The (001) surface of TiNiAl2 (Cmcm) (12.5 Å film) was studied in r²SCAN+rVV10, where its surface energy σ equals 2.52 J m⁻².

Within HSE06, a (100)-oriented surface of MgPt2SnSr (I-4m2) (6.5 Å film) is found to have a work function Φ of 3.53 eV.

A neutral Pd vacancy (site 5 of 5) in MgSc3Pd12 (P4/mmm) (32-atom cell) was studied in r2SCAN, where its mean density of states in a window of roughly ±0.4 eV centred on EF equals 0.652 states/eV per atom.

HfCo6As4 (P-6m2) was studied in SG4, where its mean density of states in a window of roughly ±0.4 eV centred on EF equals 0.744 states/eV per atom.

The (010) surface of SrPd2Al (Pmmn) (13.8 Å film) was studied in r2SCAN, where its work function Φ equals 3.57 eV.

Hg substituting for B (site 1 of 4) in Ga3AlB4N8 (P3m1) (25% Hg) was studied in TASK, where its cell spin magnetic moment equals 1 Bohr magnetons and its largest on-site spin moment equals 0.835 Bohr magnetons.

Within r2SCAN, a selenium dopant on a tellurium site in GaS2SbTe (Cc) (1 in 6) (remark: doubtful: it includes the strain energy of another functional's geometry) is found to have a substitutional energy of -0.41 eV.

Within PBEsol+D3(BJ), a 2D sheet of Al2GaTe3 (C2/m) (1 layer) is found to have an IP of 4.85 eV.

Within PBEsol+DMFT, a cadmium dopant on an iron site in FeIr3 (Pm-3m) (1 in 8) is found to have a largest paramagnetic-state d-shell local moment at long times of 0.920 Bohr magnetons and a largest instantaneous d-shell moment m_inst of 2.088 Bohr magnetons.

A (001)-oriented surface of Ag4Au3Mg2 (C2/m) (8.1 Å film) was studied in HLE17, where its work function Φ equals 5.08 eV.

Within r2SCAN, Ag substituting for Ti in Ti4O5 (I4/m) (1 in 16) is found to have a mean density of states in a window of roughly ±0.4 eV centred on EF of 0.344 states/eV per atom.

A zirconium dopant on an indium site in wolframite-type InO4V (1 in 4) was studied in r2SCAN, where its lattice constant a equals 4.759 Å, its b-axis lattice constant equals 5.544 Å, its c equals 4.962 Å, its average distance from the dopant site to its 6 nearest neighbors equals 2.150 Å and its atomic volume change ΔΩ/Ω0 equals -0.844 %.

Within r2SCAN, the neutral platinum vacancy (site 2 of 4) in Pd2Pt9Sb (P4/mmm) (24-atom cell) is found to have an average outward movement of the atoms coordinating the defect site of -0.046 Å and a largest displacement magnitude among host-lattice atoms of 0.132 Å.

A silicon dopant on an aluminum site (next to 6 Al, 2 Co, 2 Ir and 4 Ni) in Al6CoIrNi4 (Fmm2) (1 in 12) was studied in r2SCAN, where its mean density of states in a window of roughly ±0.4 eV centred on EF equals 0.467 states/eV per atom.

O3SrTi (R3m) was studied in HSE06, where its lattice constant a equals 5.512 Å, its c equals 6.764 Å, its ρ equals 5.136 g/cm^3, its average nearest-neighbour interatomic distance equals 2.051 Å and its average distance between Sr and its 12 nearest neighbours equals 2.759 Å. In experiments on O3SrTi (Pm-3m), the density is 5.13 g/cm³ (synthetic).

A tellurium dopant on a germanium site in GeO4Zr (I41/a) (1 in 4) was studied in M05, where its calculated largest Eg near the Fermi energy equals 4.676 eV and its calculated E_LUMO − E_HOMO equals 4.676 eV.

Within SevenNet-0 (machine-learned potential), the neutral vanadium vacancy (site 4 of 5) in Ga3SnV12 (Pmmm) (32-atom cell, from the pure elements) is found to have a defect formation energy of 1.21 eV.

A potassium dopant on a strontium site (6-fold site) in MoO6Sr4 (R-3c) (1 in 16) was studied in r2SCAN, where its lattice constant a equals 9.798 Å, its c equals 11.99 Å, its average distance from the dopant site to its 6 nearest neighbors equals 2.546 Å and its atomic volume change ΔΩ/Ω0 equals -0.003 %.

A (100)-oriented surface of CaSn2Te3 (Immm) (11.2 Å film) was studied in HSE06, where its EA equals 3.60 eV.

Within HSE06, a (001)-oriented surface of BeP2 (P41212) (8.5 Å film) is found to have a calculated bandgap of 2.01 eV.

A 2D sheet of ITeV (P21/m) (1 layer) was studied in rev-vdW-DF2, where its EA equals 4.55 eV.

Pd9Sc2Te (P4/mmm) was studied in PBEsol, where its C33 equals 218.4 GPa, its C44 equals 77.16 GPa and its Poisson's ratio νH in the Hill approximation equals 0.337.

A (11-20)-oriented surface of C2Nb4SSn (P-6m2) (8.1 Å film) was studied in PBEsol, where its work function Φ equals 3.96 eV.

Within PBEsol, an aluminum dopant on a gallium site in GaRh2Sc4 (R-3m) (1 in 4) is found to have a mean density of states in a window of roughly ±0.4 eV centred on EF of 0.664 states/eV per atom.

A gallium dopant on a zinc site in MgRhZn (I4mm) (1 in 9) was studied in HSE06, where its mean density of states in a window of roughly ±0.4 eV centred on EF equals 0.221 states/eV per atom.

The neutral rubidium vacancy (7-fold site) in MnO2Rb (P-1) (24-atom cell) was studied in HSE06 (remark: not the ground state), where its calculated largest Eg near the Fermi energy equals 2.297 eV, its calculated E_LUMO − E_HOMO equals 2.297 eV, its cell spin magnetic moment equals 23 Bohr magnetons and its largest on-site spin moment equals 3.433 Bohr magnetons.

A (100)-oriented surface of Ge2NdRu2 (I4/mmm) (8.4 Å film) was studied in MACE-MPA-0 (machine-learned potential), where its surface energy σ equals 1.65 J m⁻².

Within PBEsol, Ca substituting for La in rhombohedral LaAlO3 (R-3c) (1 in 8) is found to have a calculated largest Eg near the Fermi energy of 4.102 eV and a calculated E_LUMO − E_HOMO of 0.000 eV. Measurements on undoped LaAlO3 (perovskite, R-3c) find a band gap of 5.6 eV.

Co8N (Fm-3m) was studied in HSE06 (remark: doubtful: the cells may be in different spin or electronic states, so their differences needn't come from the stated change), where its magnetic moment equals 1.55 μB/atom.

Within HSE06, a (100)-oriented surface of BBe4 (P4/nmm) (5.0 Å film) is found to have a work function Φ of 4.69 eV.

P4SeTe3Y4 (Cm) was studied in PBEsol, where its ρ equals 5.797 g/cm^3, its average nearest-neighbour interatomic distance equals 2.727 Å, its lattice constant a equals 7.912 Å, its b-axis lattice constant equals 7.685 Å, its c equals 9.565 Å and its conventional-cell β equals 112.0 deg.

Ni3Zn2Zr (P-3m1) was studied in r2SCAN, where its lattice constant a equals 4.180 Å, its c equals 10.41 Å, its ρ equals 8.388 g/cm^3, its average nearest-neighbour interatomic distance equals 2.492 Å and its minimum interatomic distance equals 2.377 Å.